DFT results

| Crystal | Space group | Method | Lowest optical phonon at the zone centre (negative if imaginary) [cm⁻¹] |
|---|---|---|---|
| MgZnIn4O8 | Amm2 | MACE-MPA-0+D3(BJ) (machine-learned potential) | -62.60 |